First-principles data

DFT-r2SCAN predicts that TiMoSi (P-62m) has a DOS within ~0.2 eV of E_F of 0.857 states/eV per atom.
r2SCAN+SOC gives the (010) facet of AgGeSiP3 (Cm) (film 7.5 angstroms in thickness) an electron affinity of 5.08 eV.
HISS predicts that the (100) facet of ordered Ga0.6Al0.4Sb (C2) (film 9.7 angstroms in thickness) has an electron affinity of 4.17 eV.
DFT-HSE06 gives a neutral Zn-on-Hf antisite in HfZnGa6 (P4/mmm) (32-atom cell, from the pure elements) (remark: doubtful: it includes the strain energy of another functional's geometry) a formation energy of 2.13 eV.
MS-B86bl gives the (100) facet of Y5InSe4 (I4/m) (film 9.2 angstroms in thickness) a calculated band-gap energy of 0.00 eV.
DFT-r2SCAN gives the (110) facet of Hf4CoAg (P4/mmm) (film 6.7 angstroms in thickness) (remark: doubtful) a workfunction of 3.98 eV.
HISS+SOC gives Y2Sb (P4/nmm) a DOS within ~0.2 eV of E_F of 0.643 states/eV per atom.
DFT-r2SCAN predicts that WTi3C4 (I4/mmm) has a DOS within ~0.4 eV of E_F of 0.282 states/eV per atom.